Simulation summary

Si-I, F–Sn defect pair (Fᵢ–Sn_Si), total magnetic moment 1 μB for q = 0 and 0 μB for q = -1, metastable configuration at q = 0 by hybrid DFT (HSE06) (remark: one charge is never the lowest (negative U); such values missed their lab check) → PL FWHM (0 K, electron capture, initial charge 0) 0.17 eV
OH-terminated m-HfO₂(1̄11) (terminal OH: 2.3 nm⁻², bridging OH: 2.3 nm⁻²), S atom (bonded to C, and to Hf of the surface) of intact adsorbed COS, coverage = 0.76/nm2 by HSE06 ΔSCF on r2SCAN+rVV10 geometries (remark: its lab check passed, but had no case like this; at best metastable, as a reacted form is lower) → S 2p3/2 core-level binding energy (CLBE, from the surface's pre-adsorption vacuum level, aligned to one measured peak) 167.25 eV
hydroxylated α-cristobalite SiO₂(101) (single silanols, 4.9 OH/nm²), band of the O-H stretch of hydrogen-bonded OH bonded to Si (one mode per cell) at the reacting site before the step O-Ru(C5H5)* + HCOOH → O-Ru(O2CH)* + CpH (earlier: RuCp2 binds at O-H and loses Cp as CpH), cell area 1.6 nm² by r2SCAN+rVV10 (remark: such values missed their lab check in r2SCAN+rVV10; rough for a hydrogen-bonded group) → Morse-corrected vibrational frequency 3307 cm^-1
Ru(chd)(CO)3 adsorbed on Ru(10-15) precovered with 5.9 CO per nm², 1.69 nm² cell, chd: 1,3-cyclohexadiene by rev-vdW-DF2 (remark: this method missed its lab check on clean surfaces; an adsorbed state may be short-lived; it may split as it lands; it binds differently on the clean surface) → change in adsorption energy relative to the clean surface (positive = weaker binding) 0.51 eV
β-phase Si₃N₄ (0001) surface with areal densities of 6.0 NH₂/nm² and 6.0 NH/nm², band of the torsion of CH3 bonded to C (one mode per cell) at the reacting site after the step N-H* + Mo(NtBu)2(NMe2)2 → N-Mo(NtBu)2(NMe2)* + HNMe2, cell area 1.5 nm² by DFT-PBEsol (remark: not checked against measurements; the product may have lower forms) → per-cell infrared absorption intensity for light polarized normal to the surface 0.0 km/mol
H_i near the SiO₂/4H-SiC(0001) and (000-1) interfaces (structure model 3), 4.7 Å into the 4H-SiC from interface 2, the C face, (000-1), of 4H-SiC against SiO2, bonded to 1 C at charge +1, bonded to 3 Si at charge -1 by hybrid DFT (HSE06) (remark: one site in one model; this method missed its lab check) → effective U for charge state 0 -1.06 eV
Ge vacancy near the SiO₂/Si₀.₅Ge₀.₅(001) interface (Si₀.₅Ge₀.₅ strained to Si), 2.1 Å into Si₀.₅Ge₀.₅ from interface 1, local environment 2 Ge + 2 Si by hybrid DFT (HSE06) (remark: one site in one model; the defect moves or rebonds away from this site; includes a wider rearrangement of the stack; the carrier is trapped on other atoms nearby; its rebonding leaves an atom further out short of a bond; this method missed its lab check; includes rebonding) → ε_vert(-1→0) − E_VBM(Si₀.₅Ge₀.₅) -0.09 eV, E_rel (q: -1 → 0, after the vertical transition) 0.40 eV, configuration-coordinate difference ΔQ between the 0 and -1 charge states 11.0 amu^½ Å